Simulation summary

Crystal & Symmetry & Case & measured & Theory & Result \\
\hline
PtSBr2 & P-4m2 & - & - & DFT (PBE) & net magnetization 0.00 Bohr magnetons per atom \\
monoclinic Sr$_3$Os$_2$Tc$_2$O$_{12}$ & C2 & transition: Curie & - & r2SCAN linear response & Weiss constant θ from linear-response J$_{ij}$ -873 K; magnon bandwidth from linear-response theory 288 meV \\
MnSbS2Cl & Pnma & - & - & r2SCAN+rVV10 & maximum magnetic moment on an individual atom 4.31 μB; saturation magnetic polarisation J$_s$ 0.00 T; min(E$_{non}$-FM) − E$_{FM}$ -32 meV per magnetic atom \\
monoclinic CuCl & P2$_1$ & spin polarization neglected & CuCl (F-43m): cohesive energy 144.4 kcal/mol (298 K); CuCl (sphalerite, F-43m): density 4.139 g/cm³ (298 K, X-ray density) & DFT (r2SCAN) & mass density 2.45 g/cm3; cohesive energy (E$_{coh}$) 3.11 eV atom⁻¹ \\
α-ZrNBr & - & - & - & hybrid DFT (HSE06) & theoretical bandgap 2.88 eV \\
A15 Mo$_3$Ge & - & - & formation enthalpy -21 kJ/mol & the RPA on formation and cohesion (on PBEsol's orbitals) & ΔE$_f$^RPA -0.18 eV atom⁻¹; E$_{coh}$ (RPA) 5.91 eV atom⁻¹ \\
orthorhombic Zr$_2$Cu & Fddd & - & - & DFT (r2SCAN) & net magnetization 0.00 Bohr magnetons per atom \\
orthorhombic TlSr$_3$Fe$_2$O$_8$ & Pmm2 & - & - & DFT (r2SCAN) & mass density 6.44 g/cm3; E$_{hull}$ (compound itself excluded from the hull) 10 meV atom⁻¹; cohesive energy (E$_{coh}$) 5.01 eV atom⁻¹; electronic density of states at the Fermi level N(E$_F$) 0.05 per eV per atom \\